Calculations on the gas-phase electron-impact dissociative ionization e + AsHBr2 → AsHBr⁺ + Br + 2e with CCSD(T)//ωB97X-D3(BJ) (remark: not checked against measurements) yield a 0 K thermochemical limit for the reaction of 11.24 eV.

Calculations on the ligand transfer F* + AlCl(CH3)2 → Cl* + AlF(CH3)2, which hands Cl to a top Al atom (originally bonded to 2 O and 2 F) on amorphous Al2O3 with 7.2 F per nm² (1.11 nm² cell) with transition-state theory on r2SCAN+rVV10 (remark: this method missed its lab check on barriers; a higher saddle may lie on the way; one patch of a glass that a learned potential made; the products lie above the transition state; the surface is metastable, as it has a lower form) yield a log10 of the rate constant (s⁻¹) from the adsorbed state at 150 °C of 3.3, a log10 of the rate constant (s⁻¹) from the adsorbed state at 250 °C of 5.1 and a log10 of the rate constant (s⁻¹) from the adsorbed state at 350 °C of 6.4.

Calculations on a Ga atom (bonded to 3 C, and to Si and Ti of the surface) of intact adsorbed GaMe3 on bare C54-TiSi2(001) (coverage 0.64 per nm²) with RPBE ΔSCF on r2SCAN+rVV10 geometries (remark: not checked against measurements; the thin slab distorts; the surface is metastable, as it has a lower form; at best metastable, as a reacted form is lower) yield a core-level Ga 2p3/2 binding-energy shift (relative to Ga bonded to 3 C in gaseous GaMe3, after adding the adsorbate-free surface's work function) of -3.10 eV.

With DD-RSH-CAM + a hydrogenic model with r2SCAN's band mass, we obtain for a hafnium atom occupying an indium lattice site (HfIn) in indium(III) antimonide (remark: an unsure finite-size correction; spin-orbit coupling matters here, and is left out; less sure for a partly filled d or f shell; this method missed its lab check) an ε(+/0) − Ev of 0.44 eV and an Ec − ε(+/0) of 0.00 eV.

With r2SCAN+rVV10, we obtain for layered hexagonal AlN alloyed with Zn and V (16.7% and 8.33% of the cation sublattice, respectively), flat layers imposed (stress-free, one quasi-random Al36Zn8V4N48 cell) (remark: not checked against measurements; a structure wasn't relaxed in its final electronic state; a structure has almost no gap, so the k-mesh may be too coarse) a ΔE vs. wurtzite (B4) of 222.4 meV per formula unit.

Calculations on the reaction NH3(g) → N(surface) + 3/2 H2(g) on initially bare Mo(100), after adsorbing 7.6 N per nm² (0.79 nm² cell) with rev-vdW-DF2//r2SCAN+rVV10 (remark: r2SCAN+rVV10 missed its lab check; r2SCAN+rVV10's magnetism here may be an artefact) yield a ΔEr averaged over coverage from 0 to this value of -1.26 eV.

With optB88-vdW//rev-vdW-DF2, we obtain for the reaction Ir(C2H4)2Cp(g) + 37/4 O2(g) → Ir(s) + C2H4(g) + 7 CO2(g) + 9/2 H2O(g) (remark: this method missed its lab check, putting depositions too far uphill) a reaction energy without zero-point or thermal corrections of -39.45 eV, a reaction free energy ΔG(T = 200 °C, pi = 1 bar for each gas) of -40.59 eV, a reaction free energy ΔG(T = 300 °C, pi = 1 bar for each gas) of -40.87 eV and a reaction free energy ΔG(T = 400 °C, pi = 1 bar for each gas) of -41.15 eV.

Calculations on a free-standing 0.61 nm thick (100) film of scandium trialuminide (Pm-3m) (3 atomic layers, both faces Al-terminated, with 6 O atoms/nm² adsorbed in an ordered layer on the top face) with r²SCAN yield a relaxed interlayer spacing d_1,2 (layers numbered from the top) of 2.125 Å and a relaxed interlayer spacing d_2,3 (layers numbered from the top) of 2.060 Å.